Relaxed structures from a DFT study of the reaction O-H* + Sn(NMe2)4 → O-Sn(NMe2)3* + HNMe2 (first ligand exchange) on hydroxylated anatase TiO2(001), with 4.7 terminal OH per nm²

They can include metastable forms and reference structures, such as a clean host or a free molecule. Learned potentials proposed many of the starting structures, and made any amorphous part.

A slab (C6H29N3O78SnTi36), relaxed in r2SCAN+rVV10 with the first 63 atoms held:
153
Lattice="11.3252 0 0 0 11.3252 0 0 0 32.5" pbc="T T F"
H 8.209 0.358 6
H 1.219 0.565 6.51
H 5.074 3.08 6.616
O 7.602 0.597 6.709
H 11.316 2.146 6.725
O 0.296 0.587 6.818
O 3.492 0.589 6.821
H 3.692 1.567 6.768
H 7.426 2.144 6.76
O 11.254 3.138 6.788
O 4.137 3.077 6.883
O 7.269 3.125 6.881
O 0.017 5.879 7.621
O 3.733 5.895 7.627
O 7.56 5.909 7.598
O 11.28 9.149 7.622
O 3.805 9.166 7.598
O 7.571 9.197 7.658
Ti 11.31 4.165 8.206
Ti 3.755 10.856 8.22
Ti 7.536 10.867 8.233
Ti 3.772 4.221 8.28
Ti 7.527 4.213 8.252
Ti 11.322 10.812 8.269
Ti -0.001 7.499 8.414
Ti 3.772 7.538 8.405
Ti 7.549 7.511 8.417
O 9.453 11.131 8.65
O 5.666 11.151 8.643
O 1.91 3.917 8.657
O 9.411 4.004 8.693
O 5.644 4.198 8.778
O 5.663 7.532 8.775
O 9.434 7.519 8.785
O 1.884 7.566 8.78
O 1.871 10.9 8.752
O 3.765 3.738 10.233
O 7.541 3.722 10.218
O 11.323 3.737 10.187
O 7.551 11.246 10.197
O 11.315 11.25 10.237
O 3.781 11.277 10.204
O 3.774 7.502 10.328
O 7.546 7.479 10.333
O 11.324 7.494 10.337
Ti 1.874 3.714 10.639
Ti 9.431 3.734 10.633
Ti 5.655 11.305 10.639
Ti 9.438 11.298 10.65
Ti 5.659 3.75 10.664
Ti 1.887 7.501 10.727
Ti 5.658 7.518 10.728
Ti 9.437 7.51 10.728
Ti 1.89 11.271 10.658
O 1.876 1.839 11.058
O 5.665 1.846 11.06
O 9.434 1.844 11.06
O 1.883 5.615 11.093
O 5.657 5.632 11.125
O 9.435 5.617 11.103
O 1.894 9.389 11.119
O 5.66 9.404 11.093
O 9.427 9.398 11.096
O 1.896 11.287 12.649
O 5.643 11.288 12.615
O 9.439 11.296 12.635
O 1.848 3.712 12.674
O 5.679 3.717 12.697
O 9.442 3.719 12.679
O 1.895 7.505 12.678
O 5.656 7.521 12.685
O 9.428 7.515 12.681
Ti 1.9 9.405 13.042
Ti 5.65 9.412 13.033
Ti 9.432 9.415 13.027
Ti 5.652 1.844 13.081
Ti 1.885 1.852 13.096
Ti 9.434 1.867 13.088
Ti 1.898 5.603 13.115
Ti 5.65 5.606 13.132
Ti 9.425 5.606 13.115
O 0.001 9.376 13.427
O 3.773 9.368 13.45
O 7.545 9.393 13.425
O 3.764 1.829 13.52
O 7.562 1.789 13.517
O 3.769 5.544 13.546
O 11.316 5.601 13.544
O 11.309 1.782 13.553
O 7.549 5.589 13.56
O 5.666 1.527 15
O 1.869 6.034 15.013
O 5.664 5.994 15.044
O 9.44 5.982 15.035
O 1.88 9.486 14.996
O 5.663 9.492 14.988
O 9.439 9.491 14.973
O 1.881 1.669 15.072
O 9.422 1.772 15.121
Ti 7.545 9.444 15.344
Ti 11.323 9.453 15.337
Ti 3.775 9.418 15.386
Ti 3.783 1.411 15.5
Ti 7.552 1.431 15.482
Ti 0.001 1.454 15.521
Ti 3.766 6.106 15.54
Ti 7.545 6.135 15.519
Ti 11.32 6.166 15.472
O 7.585 11.104 16.141
O 11.31 11.119 16.149
O 3.764 7.844 16.226
O 7.566 7.843 16.16
O 11.314 7.847 16.16
O 3.759 11.08 16.183
H 11.198 4.109 16.75
H 3.917 3.525 16.817
O 3.699 4.976 16.814
O 3.944 2.501 16.916
O 7.188 2.549 16.925
O 0.012 5.076 16.901
O 7.564 5.092 16.937
O 0.061 2.525 17.007
H 7.455 4.101 16.963
H 6.24 2.533 17.141
H 2.647 4.5 17.977
H 9.279 3.785 18.275
H 2.091 10.999 18.315
H 3.24 0.98 18.594
Sn 0.717 2.751 18.841
N 2.27 4.287 18.941
H 0.839 5.839 18.88
C 2.507 0.341 19.081
H 3.88 2.972 19.297
C 9.392 4.09 19.313
H 9.511 5.181 19.326
H 2.491 6.343 19.303
C 1.728 5.574 19.446
H 0.013 10.894 19.605
C 3.446 3.864 19.74
H 4.185 4.666 19.719
N 1.478 1.125 19.76
H 8.461 3.838 19.835
H 3.024 11.048 19.824
N 10.501 3.386 19.937
C 0.46 0.251 20.342
H 1.494 5.482 20.506
H 10.985 0.832 20.802
H 3.142 3.662 20.767
H 0.932 10.965 21.121
C 10.686 3.704 21.336
H 10.824 4.781 21.518
H 0.224 3.174 21.75
H 9.803 3.392 21.91

A slab (C6H29N3O78SnTi36), relaxed in r2SCAN+rVV10 with the first 63 atoms held:
153
Lattice="11.3252 0 0 0 11.3252 0 0 0 32.5" pbc="T T F"
H 8.209 0.358 6
H 1.219 0.565 6.51
H 5.074 3.08 6.616
O 7.602 0.597 6.709
H 11.316 2.146 6.725
O 0.296 0.587 6.818
O 3.492 0.589 6.821
H 3.692 1.567 6.768
H 7.426 2.144 6.76
O 11.254 3.138 6.788
O 4.137 3.077 6.883
O 7.269 3.125 6.881
O 0.017 5.879 7.621
O 3.733 5.895 7.627
O 7.56 5.909 7.598
O 11.28 9.149 7.622
O 3.805 9.166 7.598
O 7.571 9.197 7.658
Ti 11.31 4.165 8.206
Ti 3.755 10.856 8.22
Ti 7.536 10.867 8.233
Ti 3.772 4.221 8.28
Ti 7.527 4.213 8.252
Ti 11.322 10.812 8.269
Ti -0.001 7.499 8.414
Ti 3.772 7.538 8.405
Ti 7.549 7.511 8.417
O 9.453 11.131 8.65
O 5.666 11.151 8.643
O 1.91 3.917 8.657
O 9.411 4.004 8.693
O 5.644 4.198 8.778
O 5.663 7.532 8.775
O 9.434 7.519 8.785
O 1.884 7.566 8.78
O 1.871 10.9 8.752
O 3.765 3.738 10.233
O 7.541 3.722 10.218
O 11.323 3.737 10.187
O 7.551 11.246 10.197
O 11.315 11.25 10.237
O 3.781 11.277 10.204
O 3.774 7.502 10.328
O 7.546 7.479 10.333
O 11.324 7.494 10.337
Ti 1.874 3.714 10.639
Ti 9.431 3.734 10.633
Ti 5.655 11.305 10.639
Ti 9.438 11.298 10.65
Ti 5.659 3.75 10.664
Ti 1.887 7.501 10.727
Ti 5.658 7.518 10.728
Ti 9.437 7.51 10.728
Ti 1.89 11.271 10.658
O 1.876 1.839 11.058
O 5.665 1.846 11.06
O 9.434 1.844 11.06
O 1.883 5.615 11.093
O 5.657 5.632 11.125
O 9.435 5.617 11.103
O 1.894 9.389 11.119
O 5.66 9.404 11.093
O 9.427 9.398 11.096
O 1.884 11.29 12.643
O 5.651 11.292 12.618
O 9.439 11.289 12.617
O 1.895 3.732 12.675
O 5.667 3.736 12.691
O 9.404 3.734 12.685
O 1.871 7.509 12.681
O 5.664 7.519 12.695
O 9.439 7.512 12.688
Ti 1.875 9.411 13.042
Ti 5.657 9.417 13.029
Ti 9.446 9.411 13.031
Ti 1.873 1.843 13.113
Ti 5.65 1.838 13.099
Ti 9.448 1.84 13.1
Ti 1.876 5.596 13.096
Ti 5.658 5.593 13.108
Ti 9.435 5.586 13.11
O 3.77 9.442 13.43
O 7.55 9.454 13.428
O 11.32 9.46 13.444
O 7.541 1.848 13.528
O 3.773 1.867 13.54
O 11.318 1.9 13.526
O 11.314 5.622 13.538
O 3.785 5.659 13.536
O 7.535 5.667 13.57
O 9.42 1.419 14.993
O 1.887 1.495 15.026
O 5.663 1.465 15.011
O 1.891 5.904 15.027
O 1.885 9.341 14.994
O 9.43 9.34 14.986
O 5.664 9.352 14.977
O 5.647 5.711 15.147
O 9.431 5.813 15.087
Ti 3.77 9.378 15.346
Ti 7.549 9.364 15.339
Ti 11.322 9.398 15.382
Ti 7.545 1.309 15.461
Ti 3.769 1.35 15.506
Ti 11.314 1.374 15.531
Ti 3.778 6.049 15.496
Ti 7.554 6.029 15.53
Ti 0.007 6.066 15.512
O 3.803 7.712 16.128
O 7.538 7.697 16.145
O 11.312 7.732 16.171
O 3.776 10.977 16.169
O 7.546 10.963 16.176
O 11.314 10.968 16.23
O 11.234 2.515 16.795
H 7.445 3.39 16.752
H 0.119 3.975 16.831
O 3.808 2.414 16.906
O 7.56 2.415 16.87
H 3.711 3.407 16.956
O 0.131 4.995 16.951
O 3.449 4.953 16.969
O 7.626 4.963 17.021
H 2.506 4.968 17.203
H 10.198 2.997 17.982
H 5.572 3.672 18.308
H 9.75 7.856 18.334
H 10.872 6.533 18.647
H 8.359 1.698 18.878
N 9.824 3.217 18.945
Sn 8.309 4.79 18.85
C 10.135 7.184 19.112
H 9.994 1.157 19.319
H 0.13 4.502 19.308
H 5.805 2.34 19.44
C 5.675 3.428 19.362
C 9.249 1.945 19.451
H 7.64 7.994 19.573
H 0.402 2.804 19.741
C 11.002 3.619 19.751
N 9.077 6.416 19.763
H 4.735 3.696 19.857
H 10.637 7.798 19.869
N 6.771 4.17 19.962
C 8.06 7.308 20.321
H 9.007 2.047 20.508
H 10.693 3.832 20.774
H 7.243 6.74 20.766
H 8.526 7.916 21.105
C 6.953 3.901 21.372
H 7.089 2.829 21.587
H 7.816 4.442 21.769
H 6.069 4.23 21.934
